With r2SCAN, we obtain for the As_Si-C_O associate in α-quartz silica (defect charge of -1) (remark: such values missed their lab check) an initial-state O 1s binding-energy shift from the perfect crystal (one atom 2.0 Å from the defect's centre) of -0.95 eV, an initial-state O 1s binding-energy shift from the perfect crystal (one atom 2.2 Å from the defect's centre, the lower in value of 2 sorts there) of -1.86 eV, an initial-state O 1s binding-energy shift from the perfect crystal (one atom 2.2 Å from the defect's centre, the higher in value of 2 sorts there) of -1.70 eV, an initial-state O 1s binding-energy shift from the perfect crystal (one atom 3.1 Å from the defect's centre) of -0.91 eV, an initial-state O 1s binding-energy shift from the perfect crystal (one atom 3.4 Å from the defect's centre) of -1.22 eV and an initial-state O 1s binding-energy shift from the perfect crystal (one atom 3.5 Å from the defect's centre) of -1.32 eV.